DFT results

optB86b-vdW on r2SCAN geometries gives nickel diffusion by exchange with a vacancy in IrSi (space group Pnma, no. 62) (on Si's site, paired with a vacancy of Si, axes b < a < c) (remark: not checked against measurements; an upper bound; activation energies built on it missed their lab check) a migration energy along [010] of 0.54 eV, an upper-bound activation energy for migration in three dimensions of 1.59 eV and an E_saddle,max (solute hops) − E_min (solute–vacancy pair) of 0.34 eV. HSE06 on r2SCAN geometries predicts that a Zn atom (bonded to 4 O; 4.00 Å from the defect) at interstitial H (charge -1; as H on metal; nearest metals Ga at 1.6 Å, Ga at 2.1 Å, In at 3.1 Å, Ga at 3.3 Å and Ga at 3.4 Å) in amorphous In-Ga-Zn oxide (In:Ga:Zn = 1:4:1) (remark: such values missed their lab check; a learned potential made the glass; usually not the lowest form at this charge; includes a lasting rearrangement of the glass) has an electric quadrupole interaction constant C_Q(⁶⁷Zn) of 29.3 MHz. DD-r2SCAN gives Si on In's site next to Si on In's site in bixbyite In2O3 (space group Ia-3) (in its lowest form at each charge) (remark: not checked against measurements) a lowest eigenvalue of the elastic dipole tensor in charge state +2, with the Fermi level at the VBM (positive for lattice expansion) of -27.7 eV, a P_2 (principal elastic dipole components ordered P_1 ≤ P_2 ≤ P_3, positive = expansive), q = +2, E_F = E_VBM of -21.3 eV and a P_1 in the +2 charge state for E_F = E_v (elastic dipole principal values ordered P_1 ≥ P_2 ≥ P_3, positive for dilatation of the crystal) of -12.2 eV. rev-vdW-DF2//r2SCAN+rVV10 predicts that the reaction B-O-H* + AlMe3 → B-O-AlMe2* + CH4 (next cycle's ligand exchange; following O-H* + BCl3 → O-BCl2* + HCl and then O-BCl2* + H2O → O-BCl(OH)* + HCl and then O-BCl(OH)* + H2O → O-B(OH)2* + HCl; the grafted B is bonded to one O of the surface) on α-cristobalite SiO2(101) with 4.9 single silanols per nm² (1.63 nm² cell) (remark: not checked against measurements; other bonds change too) has an energy of reaction ΔE_r (reactants and products both separated) of -2.52 eV, a reaction energy from isolated reactants to adsorbed products (before desorption) of -2.68 eV and a desorption energy of the gas-phase product of 0.16 eV. PBEsol predicts that S migration by the interstitial mechanism in BN (space group F-43m) (path: the lowest for long-range travel, charge +2) (remark: a change of spin could lower the barrier; not checked against measurements) has a migration energy of 4.45 eV. rev-vdW-DF2 gives a Si3H8 adsorbate on Si-terminated NbSi2(10-12) bearing 9.1 Cl atoms nm⁻² (1.53 nm² cell) (remark: the layer has a lower arrangement that the search missed; the search may have missed a lower arrangement of the layer; may include a further rebuilding of the surface; a rough estimate, and no saddle) a penetration barrier through the adlayer, relative to the gas-phase molecule of 1.25 eV. LAK on r2SCAN geometries gives an O atom (bonded to 2 In and 2 Ga; 3.86 Å from the defect) at interstitial H (charge +1; as a hydroxyl; nearest metals Ga at 2.2 Å, Ga at 2.4 Å, Ga at 2.7 Å, Ga at 2.7 Å and Ga at 2.8 Å) in amorphous In-Ga oxide (In:Ga = 1:2) (remark: such values missed their lab check; a learned potential made the glass; includes a lasting rearrangement of the glass) a ¹⁷O quadrupole coupling constant (C_Q) of -2.46 MHz. rev-vdW-DF2 gives the surface reaction Al(CH3)2Cl2_ads → Al(CH3)2Cl_ads + Cl_ads on RuAl(110), Al/Ru termination (remark: this method missed its lab check; a bond is so stretched that an adsorbate may be little more than its pieces; no saddle was found on the path; further bonds break past the saddle; the top lies below the separated reactants or products) a top of the proposed energy profile, referenced to the adsorbed reactant of -0.03 eV. PBEsol ΔSCF on r2SCAN+rVV10 geometries predicts that an N atom (in a molecule with no bond to the surface; bonded to H and 2 Si) of intact adsorbed SiMe3(NHSiMe3) on MgO(100) (clean surface) (coverage 0.71 per nm²) (remark: its lab check passed, but had no case like this) has a BE(N 1s) relative to E_vac of the surface prior to adsorption (single-line experimental calibration) of 402.73 eV. RPBE//r2SCAN+rVV10 predicts that the reaction Sb(CH3)3(g) → Sb(CH3)2* + CH3* (dissociative adsorption) at the two atoms of one dimer (bare As and bare As) on clean GaAs(001) beta2(2x4) (the dimer is a top one, 2.55 nm² cell) (remark: not checked against measurements) has a reaction energy from separated reactants to product of 1.65 eV and an energy of the product at the best site found, relative to the separated reactants of 0.58 eV. LDA gives ZrO2 in the monoclinic P21/c structure, La content 6.25% of cation sites, oxygen-vacancy content 1.56% compensating and 3.12% uncompensated, per oxygen site (stress-free, one quasi-random Zr30La2O61 cell) (remark: not checked against measurements) an energy relative to the polar orthorhombic Pca2_1 phase of -9.2 meV per formula unit. r2SCAN molecular dynamics gives the recoil ejection of Cl from the surface of chlorinated α-Al2O3(0001), with 5.1 terminal Cl and 5.1 bridging OH per nm² (kick along the outward normal to the Cl atom, which has 1 Cl-Al bond to the surface and is outermost, 1.37 nm² cell at 0 K) (remark: not checked against measurements; from the kinematics of one elastic head-on hit from behind, so not a sputtering threshold) a binary-collision lower limit on the He ion energy needed for the threshold recoil of 17.3 eV, a binary-collision lower limit on the Ne ion energy needed for the threshold recoil of 6.84 eV, a binary-collision lower limit on the Ar ion energy needed for the threshold recoil of 6.34 eV, a binary-collision lower limit on the Kr ion energy needed for the threshold recoil of 7.56 eV, a binary-collision lower limit on the Xe ion energy needed for the threshold recoil of 9.44 eV and a threshold incident electron energy E_th for knock-on ejection of 93.6 keV.